DFT results

Crystal; Space group; Case; Theory; Calculated energy gap [eV]
NbPSe; Immm, No. 71; -; HSE06; 0.00
BaMg2Se3; Cmc21; -; HSE06; 3.43
K2HCl; P4/mmm; -; r2SCAN+rVV10; 4.08
YLaO2Te; Cmcm, No. 63; -; r²SCAN; 2.15
La3MoO9B; P63, No. 173; -; HSE06; 3.90
YP12I3; P-1; -; r2SCAN+rVV10; 0.39
BiSeCl; C2/m, No. 12; -; HSE06; 1.84
HgNaPO4; Cmcm, No. 63; -; HSE06; 3.32
CaZnS4C4N4; I-4, No. 82; -; r²SCAN; 3.70
LiBiO2; Pccm; start: r²SCAN; GW (G0W0 from r2SCAN); 3.64
AlZnSbTe; Cc, No. 9; -; HSE06; 2.10
Cu3BaLi4; P-62m, No. 189; -; r²SCAN; 0.00